Q: What does DFT (r2SCAN) give for an additional C atom in a-Ru80P20 (in one cell, at the most stable site, with nearby atoms Ru 2.00, Ru 2.01, Ru 2.02, Ru 2.08, Ru 2.10, Ru 2.24 Å away, without zero-point energy) (remark: not checked against measurements; a learned potential made the glass)?
A: The solution energy at the most stable site per atom, relative to diamond is 0.51 eV.

Q: What does RPBE on rescaled r2SCAN geometries give for an additional O atom in a-W39Si23N38 (in one cell, at the most stable site, with nearby atoms Si 1.69, Si 1.70, W 2.31 Å away, without zero-point energy) (remark: not checked against measurements; a most stable site has a host atom moved to another place, and a lower one may have been missed; a learned potential made the glass)?
A: The solution energy E_sol at the lowest-energy site (per atom, referenced to triplet O2 gas) is -2.99 eV.

Q: What does RPBE on rescaled r2SCAN geometries give for an additional B atom in a-TiSi (mean over cells, without zero-point energy) (remark: not checked against measurements; a learned potential made the glass)?
A: The E_sol per atom at the most stable site, α-rhombohedral B reference is -0.65 eV.

Q: What does RPBE on rescaled r2SCAN geometries give for an additional N atom in a-Ta50N32O18 (in one cell, at the most stable site, with nearby atoms Ta 1.98, Ta 2.01, Ta 2.10, Ta 2.16 Å away, without zero-point energy) (remark: not checked against measurements; a site's energy may be too low, if the glass itself settled; a most stable site has a host atom moved to another place, and a lower one may have been missed; a learned potential made the glass)?
A: The energy change per atom on dissolving from N2 gas into the most stable site is -1.92 eV.

Task: estimate the DFT (r2SCAN) result for an extra N atom in amorphous Ta75Si25 (mean over cells, without zero-point energy) (remark: not checked against measurements; the glass itself settled at a site, which makes this unsure; a most stable site has a host atom moved to another place, and a lower one may have been missed; a learned potential made the glass).
Answer: energy change per atom on dissolving from N2 gas into the most stable site -3.04 eV

Task: estimate the DFT (r2SCAN) result for an additional C atom in a-W2C (mean over cells, without zero-point energy) (remark: not checked against measurements; a learned potential made the glass).
Answer: solution energy at the most stable site per atom, relative to diamond -0.16 eV

Task: estimate the DFT (r2SCAN) result for an additional C atom in a-Ti35Al15N50 (in one cell, at the most stable site, with nearby atoms Al 1.91, Ti 2.04, Ti 2.07, Ti 2.14, Ti 2.32 Å away, without zero-point energy) (remark: not checked against measurements; a site's energy may be too low, if the glass itself settled; a most stable site has a host atom moved to another place, and a lower one may have been missed; a learned potential made the glass).
Answer: solution energy at the most stable site per atom, relative to diamond -0.53 eV

Task: estimate the PBEsol on rescaled r2SCAN geometries result for an additional H atom in a-TaC (in one cell, at the most stable site, with nearby atoms Ta 2.04, Ta 2.08, Ta 2.22, Ta 2.48 Å away, without zero-point energy) (remark: not checked against measurements; the glass itself settled at a site, which makes this unsure; a learned potential made the glass).
Answer: energy change per atom on dissolving from H2 gas into the most stable site -0.59 eV

Task: estimate the PBEsol on rescaled r2SCAN geometries result for an additional H atom in a-Ta50C25N25 (in one cell, at the most stable site, with nearby atoms Ta 1.91, Ta 2.01, Ta 2.02 Å away, without zero-point energy) (remark: not checked against measurements; a learned potential made the glass).
Answer: energy change per atom on dissolving from H2 gas into the most stable site -0.62 eV

Q: What does PBEsol on rescaled r2SCAN geometries give for an additional S atom in a-WSi2 (in one cell, at the most stable site, with nearby atoms Si 2.19, Si 2.36, Si 2.36, W 2.47 Å away, without zero-point energy) (remark: not checked against measurements; a most stable site has a host atom moved to another place, and a lower one may have been missed; a learned potential made the glass)?
A: The solution energy E_sol at the lowest-energy site (per atom, referenced to triplet S2 gas) is -1.19 eV.

Q: What does PBEsol on rescaled r2SCAN geometries give for an additional Ar atom in a-Ti37Al27C36 (mean over cells, without zero-point energy) (remark: not checked against measurements; a site's energy may be too low, if the glass itself settled; a most stable site has a host atom moved to another place, and a lower one may have been missed; the glass itself settled at a site, which makes this unsure; a learned potential made the glass)?
A: The E_sol at the most favorable site per atom, from gaseous Ar is 3.49 eV.

Task: estimate the DFT (r2SCAN) result for an additional S atom in a-Ti35Si22N43 (in one cell, at the most stable site, with nearby atoms Ti 2.43, Ti 2.55, Ti 2.58, Ti 2.61 Å away, without zero-point energy) (remark: not checked against measurements; a site's energy may be too low, if the glass itself settled; a learned potential made the glass).
Answer: solution energy E_sol at the lowest-energy site (per atom, referenced to triplet S2 gas) -3.10 eV

Q: What does PBEsol on rescaled r2SCAN geometries give for an extra C atom in amorphous W2N (mean over cells, without zero-point energy) (remark: not checked against measurements; the glass itself settled at a site, which makes this unsure; a most stable site has a host atom moved to another place, and a lower one may have been missed; a learned potential made the glass)?
A: The solution energy at the most stable site per atom, relative to diamond is -1.05 eV.

Task: estimate the PBEsol on rescaled r2SCAN geometries result for an additional F atom in a-Ti47N33O20 (in one cell, at the most stable site, with nearby atoms Ti 1.95, Ti 2.02, O 2.51 Å away, without zero-point energy) (remark: not checked against measurements; a site's energy may be too low, if the glass itself settled; a most stable site has a host atom moved to another place, and a lower one may have been missed; a learned potential made the glass).
Answer: energy change per atom on dissolving from F2 gas into the most stable site -4.54 eV

Task: estimate the DFT (r2SCAN) result for an additional O atom in a-Ta39Al14N47 (in one cell, at the most stable site, with nearby atoms Al 1.82, Ta 2.08, Ta 2.15, Ta 2.17 Å away, without zero-point energy) (remark: not checked against measurements; the glass itself settled at a site, which makes this unsure; a most stable site has a host atom moved to another place, and a lower one may have been missed; a learned potential made the glass).
Answer: solution energy E_sol at the lowest-energy site (per atom, referenced to triplet O2 gas) -4.72 eV

Task: estimate the DFT (r2SCAN) result for an additional C atom in a-Ru72B28 (in one cell, at the most stable site, with nearby atoms Ru 2.01, Ru 2.02, Ru 2.04, Ru 2.08, Ru 2.09, Ru 2.28 Å away, without zero-point energy) (remark: not checked against measurements; a learned potential made the glass).
Answer: solution energy at the most stable site per atom, relative to diamond 0.29 eV

Task: estimate the DFT (r2SCAN) result for an additional F atom in a-Cu50Ta50 (in one cell, at the most stable site, with nearby atoms Ta 2.11, Ta 2.15, Ta 2.24, Ta 2.57 Å away, without zero-point energy) (remark: not checked against measurements; a learned potential made the glass).
Answer: energy change per atom on dissolving from F2 gas into the most stable site -2.79 eV

Task: estimate the RPBE on rescaled r2SCAN geometries result for an additional Cl atom in a-W36Si14N50 (in one cell, at the most stable site, with nearby atoms W 2.54, W 2.75, N 2.77, N 2.85, W 3.18 Å away, without zero-point energy) (remark: not checked against measurements; a site's energy may be too low, if the glass itself settled; a learned potential made the glass).
Answer: energy change per atom on dissolving from Cl2 gas into the most stable site -0.74 eV

Task: estimate the DFT (r2SCAN) result for an extra Ar atom in amorphous WSi2 (mean over cells, without zero-point energy) (remark: not checked against measurements; a site's energy may be too low, if the glass itself settled; a cell of the glass isn't fully settled; a most stable site has a host atom moved to another place, and a lower one may have been missed; a learned potential made the glass).
Answer: E_sol at the most favorable site per atom, from gaseous Ar 4.30 eV

Q: What does RPBE on rescaled r2SCAN geometries give for an additional H atom in a-Ti47N33O20 (mean over cells, without zero-point energy) (remark: not checked against measurements; a learned potential made the glass)?
A: The energy change per atom on dissolving from H2 gas into the most stable site is -0.31 eV.

Task: estimate the RPBE on rescaled r2SCAN geometries result for an additional He atom in a-Ti42Si8N50 (in one cell, at the most stable site, with nearby atoms Ti 2.34, N 2.48, N 2.56, N 2.57, Ti 2.57, N 2.69 Å away, without zero-point energy) (remark: not checked against measurements; a learned potential made the glass).
Answer: E_sol at the most favorable site per atom, from gaseous He 0.61 eV